Simulation summary

VAl3 (I4/mmm), cleavage on the (101) plane, D022 structure, cut between atomic planes 0.85 Å apart, with Al outermost on both sides by r²SCAN (remark: r2SCAN probably overstates the clean faces' magnetism) => largest local moment μ_max for a cleavage gap opened by 3.6 Å without relaxation 1.82 μB, maximum local magnetic moment at large rigid separation 1.82 μB
TiN (Fm-3m), free-standing 1.84 nm diameter [110] nanowire, 84 atoms per repeat, as Ti42N42 by PBEsol on rescaled r²SCAN geometries => largest local magnetic moment on any atom 0.34 μB, algebraically smallest magnetic moment on any atom (largest moment defined as positive) -0.34 μB, summed site magnetic moments Σm_i per 84-atom cell 0.42 μB
CoSi (P213), suspended (110)-oriented film, 0.62 nm in thickness,, 12 atomic layers, both faces Si-terminated and cut 0.58 Å above the next Co/Si layer, with 3.7 F atoms/nm² adsorbed in an ordered layer on the top face by r²SCAN (remark: magnetic here, unlike the bulk, perhaps spuriously; functionals differ widely on its moments) => largest local magnetic moment on any atom 1.03 μB, algebraically smallest magnetic moment on any atom (largest moment defined as positive) -0.05 μB, summed site magnetic moments Σm_i per 17-atom cell 3.36 μB
Co (P63/mmc), free-standing 0.79 nm thick (0001) film, 4 atomic layers, with 9.6 N atoms/nm² adsorbed in an ordered layer on the top face by r²SCAN on rescaled PBEsol geometries (remark: a lower magnetic state may have been missed) => largest local magnetic moment on any atom 1.92 μB, algebraically smallest magnetic moment on any atom (largest moment defined as positive) -0.06 μB, summed site magnetic moments Σm_i per 9-atom cell 13.49 μB
MoSi2 (I4/mmm), (001) cleavage through a layer of substitutional B on Si sites, C11b structure, 2.44 B per nm² or 1 per 4 primitive cells of the plane, neutral cell, cut between atomic planes 1.33 Å apart, with Si outermost on both sides by r²SCAN => maximum local magnetic moment at large rigid separation 0.15 μB
ScAl (Pm-3m), freestanding [100]-oriented nanowire, 0.47 nm in diameter,, 3 atoms per repeat, as Al2Sc by RPBE on rescaled r²SCAN geometries (remark: the relaxation wasn't fully converged) => largest local magnetic moment on any atom 0.22 μB, algebraically smallest magnetic moment on any atom (largest moment defined as positive) 0.02 μB, summed site magnetic moments Σm_i per 3-atom cell 0.26 μB
HfSi2 (Cmcm), free-standing 0.58 nm diameter [001] nanowire, 6 atoms per repeat, as Hf2Si4 by RPBE on rescaled r²SCAN geometries (remark: a lower magnetic state may have been missed) => largest local magnetic moment on any atom 0.00 μB
Ru2Al3 (I4/mmm), freestanding [100]-oriented nanowire, 1.34 nm in diameter,, 32 atoms per repeat, as Al19Ru13 by PBEsol on rescaled r²SCAN geometries (remark: its moments gain little, and may vanish with more k-points) => largest local magnetic moment on any atom 0.10 μB, algebraically smallest magnetic moment on any atom (largest moment defined as positive) 0.00 μB, summed site magnetic moments Σm_i per 32-atom cell 0.13 μB
ZrSi2 (Cmcm), freestanding [001]-oriented nanowire, 0.84 nm in diameter,, 12 atoms per repeat, as Zr4Si8 by r²SCAN (remark: magnetic here, unlike the bulk, perhaps spuriously; another spin state competes) => largest local magnetic moment on any atom 0.40 μB, algebraically smallest magnetic moment on any atom (largest moment defined as positive) -0.08 μB, summed site magnetic moments Σm_i per 12-atom cell 0.52 μB
Ta2Si (I4/mcm), freestanding [110]-oriented nanowire, 0.65 nm in diameter,, 18 atoms per repeat, as Ta12Si6 by RPBE on rescaled r²SCAN geometries => largest local magnetic moment on any atom 0.22 μB, algebraically smallest magnetic moment on any atom (largest moment defined as positive) -0.22 μB, summed site magnetic moments Σm_i per 18-atom cell 0.00 μB
Nb3Al (Pm-3n), suspended (110)-oriented film, 1.01 nm in thickness,, 11 atomic layers, both faces Nb-terminated and cut 0.92 Å above the next Al layer by r²SCAN (remark: magnetic here, unlike the bulk, perhaps spuriously; functionals differ widely on its moments; another spin state competes) => largest local magnetic moment on any atom 0.14 μB, algebraically smallest magnetic moment on any atom (largest moment defined as positive) 0.00 μB, summed site magnetic moments Σm_i per 22-atom cell 1.40 μB
HfN (Fm-3m), suspended (110)-oriented film, 0.64 nm in thickness,, 4 atomic layers by PBEsol on rescaled r²SCAN geometries (remark: functionals differ widely on its moments; a lower magnetic state may have been missed) => largest local magnetic moment on any atom 0.00 μB
TaC (Fm-3m), freestanding [110]-oriented nanowire, 0.6 nm in diameter,, 8 atoms per repeat, as Ta4C4 by PBEsol on rescaled r²SCAN geometries => largest local magnetic moment on any atom 0.27 μB, algebraically smallest magnetic moment on any atom (largest moment defined as positive) -0.27 μB, summed site magnetic moments Σm_i per 8-atom cell 0.00 μB
Ti (P63/mmc), freestanding [2-1-10]-oriented nanowire, 0.61 nm in diameter,, 5 atoms per repeat by RPBE on rescaled r²SCAN geometries (remark: partly reconstructed from the ideal cut) => largest local magnetic moment on any atom 1.53 μB, algebraically smallest magnetic moment on any atom (largest moment defined as positive) -0.16 μB, summed site magnetic moments Σm_i per 5-atom cell 1.67 μB
VSi2 (P6222), cleavage along the (0001) plane, C40 structure, cut between atomic planes 2.11 Å apart, with V and Si outermost on both sides by r²SCAN (remark: r2SCAN probably overstates the clean faces' magnetism) => largest local moment μ_max for a cleavage gap opened by 0.45 Å without relaxation 0.44 μB, largest local moment μ_max for a cleavage gap opened by 0.51 Å without relaxation 0.47 μB, largest local moment μ_max for a cleavage gap opened by 0.6 Å without relaxation 0.51 μB, largest local moment μ_max for a cleavage gap opened by 0.8 Å without relaxation 0.68 μB, largest local moment μ_max for a cleavage gap opened by 1.05 Å without relaxation 1.02 μB, largest local moment μ_max for a cleavage gap opened by 1.4 Å without relaxation 1.27 μB
Ru2Si (Pnma), freestanding [001]-oriented nanowire, 0.58 nm in diameter,, 15 atoms per repeat, as Ru10Si5 by RPBE on rescaled r²SCAN geometries (remark: partly reconstructed from the ideal cut; functionals differ widely on its moments) => largest local magnetic moment on any atom 0.27 μB, algebraically smallest magnetic moment on any atom (largest moment defined as positive) -0.17 μB, summed site magnetic moments Σm_i per 15-atom cell 0.70 μB